First-principles data

* TiVIr2 (Cmcm), (110) surface: DFT-r2SCAN work function 3.9 eV